Simulation summary

* PtV2Se6 [C2/m], (20-1) surface: r2SCAN+rVV10 surface energy 0.22 J/m2
* SrLa2O4 [Pnma]: r2SCAN meta-GGA magnetic moment per atom 0.00 μB/atom
* Sb4Se5S [R-3m], (10-17) slab: r2SCAN+rVV10 (remark: perhaps lowered by a distortion) surface energy 0.30 J/m2
* PbTiO3 [R3m]: HSE06 hybrid DFT calculated electronic band gap 3.55 eV
* θ-aluminum trifluoride: Boltzmann equation in r2SCAN relative coherence contribution to the lattice thermal conductivity at room temperature (BTE, r2SCAN) 30.03 %, average phonon linewidth-to-frequency ratio at room temperature from the Boltzmann transport equation with r2SCAN 1.95 %
* MgSi4C4 [P-3m1]: r2SCAN+rVV10 formation energy per atom -0.23 eV atom⁻¹
* La3YGa4O12 [R3c]: a learned potential, harmonic, on a structure that the potential relaxed and DFT didn't lowest Γ-point optical phonon frequency from a machine-learned potential (negative if imaginary) 51 cm⁻¹, ML-potential frequency of the top Gamma-point phonon excluding the LO shift 745 cm⁻¹, lowest cell-doubling zone-boundary phonon frequency (MLIP, imaginary modes shown as negative) 65 cm⁻¹, MLIP minimum phonon frequency ω_min (negative if imaginary, otherwise 0) 0 cm⁻¹, upper limit of the phonon spectrum predicted by an ML potential 745 cm⁻¹, average vibrational frequency calculated with a machine-learned force field 331 cm⁻¹
* CsNaPdP2 [Cmcm], (110) surface: r2SCAN+rVV10 ionization potential (IP) 2.10 eV